MnMgSe2 (space group Cm) by PET-OMat-S (machine-learned potential) (remark: not the ground state) → V/N 26.3 Å^3/atom